{"formula": "Au₆PtMg₂", "sg": "#12", "xc": "r²SCAN", "remark": "metallic, and in good metals electrons carry most of the heat", "bulk/shear modulus ratio": 3.89, "longitudinal wave speed cL [km s⁻¹]": 3.45, "shear wave velocity [km s⁻¹]": 1.51, "average acoustic velocity [km s⁻¹]": 1.70, "TD [K]": 197, "minimum lattice thermal conductivity [W m-1 K-1]": 0.54}
{"formula": "Sr2Mg2Au", "sg": "C2/c", "xc": "r²SCAN", "second-order elastic constant C11 [GPa]": 37.4, "second-order elastic constant C12 [GPa]": 19.6, "second-order elastic constant C13 [GPa]": 22.9, "second-order elastic constant C22 [GPa]": 51.6, "second-order elastic constant C23 [GPa]": 22.4, "second-order elastic constant C33 [GPa]": 52.5}
{"formula": "Al₂AgTi", "sg": "#123", "xc": "r²SCAN", "mean imaginary part of the interband dielectric function from 800 to 2500 nm": 22}
{"formula": "PtZrSi₂", "sg": "#63", "xc": "r²SCAN", "colour parameter L*": 79, "CIELAB a* (+ red, − green)": 3, "b* coordinate in CIELAB colour space": 5, "CIELAB chroma C*": 5}
{"formula": "Cu₂RhSr₂", "sg": "#71", "xc": "r²SCAN", "Bader partial charge averaged over Sr sites [e]": 1.25, "Bader partial charge averaged over Rh sites [e]": -1.33, "Bader partial charge averaged over Cu sites [e]": -0.59}
{"formula": "SnGa₄Zn₂", "sg": "#12", "xc": "r²SCAN", "colour parameter L*": 95, "CIELAB a* (+ red, − green)": -1, "b* coordinate in CIELAB colour space": -1, "CIELAB chroma C*": 1}
{"formula": "PaFePb₂O₈", "sg": "#65", "xc": "r²SCAN", "Pa 6d orbital occupancy per atom": 1.5, "VBM-referenced center of mass of the occupied Pa 6d partial DOS [eV]": -3.65, "Pa 5f orbital occupancy per atom": 1.5, "VBM-referenced center of mass of the occupied Pa 5f partial DOS [eV]": -2.24, "O 2p orbital occupancy per atom": 4.8, "VBM-referenced center of mass of the occupied O 2p partial DOS [eV]": -2.58}
{"formula": "MnBaCl₅", "sg": "#9", "xc": "r²SCAN+U+rVV10 shifted to the HSE06 gap", "RI (long-wavelength limit)": 1.98, "high-frequency dielectric constant": 3.93, "optical constant n at 589 nm": 2.12, "long-wavelength birefringence": 0.236, "birefringence value (Δn) at λ = 589 nm": 0.364, "lowest photon energy with direct absorption coefficient α_dir ≥ 1 μm⁻¹ [eV]": 2.48}
{"formula": "FeMo₂", "sg": "#140", "xc": "r²SCAN", "EFG Vzz (Mo) [×10²¹ V/m²]": -3.30, "Mo quadrupolar asymmetry parameter ηQ": 0.29, "size of the Mo NMR quadrupolar coupling CQ [MHz]": 1.76, "highest NQR transition frequency for Mo [MHz]": 0.518, "EFG Vzz (Fe) [×10²¹ V/m²]": -1.42, "Fe quadrupolar asymmetry parameter ηQ": 0.00}
{"formula": "Y3IrAl3SnSi", "sg": "P-6", "case": "119Sn Mössbauer spectrum", "xc": "r²SCAN", "Sn isomer shift relative to CaSnO₃ or SnO₂ [mm/s]": 1.76, "Sn quadrupole splitting [mm/s]": 1.15, "EFG Vzz (Sn) [×10²¹ V/m²]": -13.9, "Sn quadrupolar asymmetry parameter ηQ": 0.00}
{"formula": "RhSrPF", "sg": "#129", "xc": "r²SCAN", "net spin moment [μB per atom]": 0.1}
{"formula": "HfCrCuS₄", "sg": "#74", "xc": "r²SCAN", "Néel point [K]": 70, "mean-field transition temperature TMF [K]": 103, "Curie-Weiss temperature θCW [K]": -2.7, "spin wave (SW) bandwidth WSW [meV]": 31, "maximum magnon propagation speed [km s⁻¹]": 6.9, "slowest magnon speed [km s⁻¹]": 4.3}